Simulation summary

Within r2SCAN, CaPdZn3 (space group Cmcm, No. 63) is found to have a number of electrons in occupied 4d states per Pd atom of 9.6, a normalized first moment of the occupied Pd 4d projected density of states about E_F of -3.32 eV, a number of electrons in occupied 3d states per Zn atom of 10 and a normalized first moment of the occupied Zn 3d projected density of states about E_F of -7.49 eV.
Ca2BiPtO6 (space group P21/c, No. 14) was studied in r2SCAN, where its number of electrons in occupied 2p states per O atom equals 5.1 and its normalized first moment of the occupied O 2p projected density of states about E_F equals -3.37 eV.
Within r2SCAN, PdGeTe (space group Pca21, No. 29) is found to have a number of electrons in occupied 4d states per Pd atom of 9.1, a normalized first moment of the occupied Pd 4d projected density of states about E_F of -3.60 eV, a number of electrons in occupied 4s states per Ge atom of 1.6, a normalized first moment of the occupied Ge 4s projected density of states about E_F of -8.03 eV, a number of electrons in occupied 4p states per Ge atom of 2.5 and a normalized first moment of the occupied Ge 4p projected density of states about E_F of -2.99 eV.
Within r2SCAN+U+rVV10, Rb2SrMnI6 (space group R-3) is found to have a number of electrons in occupied 4p states per Rb atom of 6.0, a band center ε_4p − E_VBM of occupied Rb states of -9.92 eV, a number of electrons in occupied 3d states per Mn atom of 5.3, a band center ε_3d − E_VBM of occupied Mn states of -3.58 eV, a number of electrons in occupied 5p states per I atom of 5.7 and a band center ε_5p − E_VBM of occupied I states of -1.14 eV.